DFT results

- 4H-SiC, Al-C pair (Al_Si–C_i), 4H polytype, charge 0, spin 1/2, on the quasi-cubic site of Si, about Cs symmetry, nucleus: Si with 4 C at 1.80 to 1.86 Å, 1.8 Å from the atom with the most spin, mean of 2 alike: r²SCAN on HSE06 geometries (remark: the isotropic part lacks core polarization) isotropic hyperfine constant a(²⁹Si) -92.5 MHz, silicon-29 dipolar hyperfine coupling constant (A∥ − A_iso)/2 -11.6 MHz
- diamond cubic Si (Fd-3m, no. 227), C-O pair (C_i–O_i), charge +1, spin 1/2, about Cs symmetry, nucleus: Si with 4 Si at 2.33 to 2.36 Å, 3.16 Å from the atom with the most spin, mean of 2 alike: DD-PBE0 on HSE06 geometries (remark: sensitive to the k-mesh; the isotropic part lacks core polarization) isotropic hyperfine constant a(²⁹Si) -27.2 MHz, silicon-29 dipolar hyperfine coupling constant (A∥ − A_iso)/2 -5.28 MHz
- HfSiO4 (I41/amd), vacancy of Hf, charge +1, spin 1/2, about C1 symmetry, nucleus: Si with 4 O at 1.62 to 1.63 Å, 3.43 Å from the atom with the most spin: DD-PBE0 on HSE06 geometries (remark: the state is in doubt; the isotropic part lacks core polarization) isotropic hyperfine constant a(²⁹Si) 1.46 MHz, silicon-29 dipolar hyperfine coupling constant (A∥ − A_iso)/2 -0.37 MHz
- β-Si3N4 (P63/m), P on Si's site, charge -2, spin 1/2, about C1 symmetry, nucleus: Si with 4 N at 1.73 to 1.74 Å, 5.55 Å from the atom with the most spin: r²SCAN on HSE06 geometries (remark: this charge is never the stable one; the isotropic part lacks core polarization) isotropic hyperfine constant a(²⁹Si) -6.69 MHz, silicon-29 dipolar hyperfine coupling constant (A∥ − A_iso)/2 -0.21 MHz